Simulation summary

formula, system, theory, remark, shortest edge of the pseudocubic cell [Å], middle edge of the pseudocubic cell [Å], longest edge of the pseudocubic cell [Å]
"P42/nmc tetragonal Hf₀.₅Zr₀.₅O₂:(Ta,N), Ta on 6.25% of cation sites, N on 3.12% of anion sites", "no applied stress, one SQS realization with cell contents Hf₁₅Zr₁₅Ta₂O₆₂N₂", HSE06 hybrid DFT, "not checked against measurements; the tetragonal cell is distorted, and is tetragonal only on average", 5.066, 5.096, 5.222
"P42/nmc-phase Hf₀.₅Zr₀.₅O₂ whose cation sites are 12.5% Lu and whose O sites are 3.12% vacant, the vacancies compensating the dopant", "no applied stress, one SQS realization with cell contents Hf₁₄Zr₁₄Lu₄O₆₂", r²SCAN+rVV10, not checked against measurements, 5.095, 5.111, 5.121